DFT results

crystal & system & method & remark & result \\
\hline
near-interfacial V_O defect with one S atom added, a-SiO$_2$ on a-InGaZnO$_4$ & d$_{int}$ = 0.8 Å (in a-InGaZnO$_4$, from interface #1) & TASK & one site in one model; a metastable level in HSE06; the glass itself may hold the carrier; includes a wider rearrangement of the stack; an unsure charge correction; the same calculation in HSE06 missed its lab check & thermodynamic charge-state transition energy (+4/+3) measured from the valence band top of amorphous InGaZnO$_4$ 0.87 eV \\
tungsten substituting for gallium together with added hydrogen near the amorphous Al$_2$O$_3$/amorphous InGaZnO$_4$ interface & d$_{int}$ = 0.5 Å (in a-InGaZnO$_4$, from interface #1) & HSE & one site in one model; one charge is only metastable; the glass itself may hold the carrier; the passivant doesn't stay bonded at the defect; includes a wider rearrangement of the stack; this method missed its lab check & thermodynamic charge-state transition energy (+4/+2) measured from the valence band top of amorphous InGaZnO$_4$ 3.01 eV \\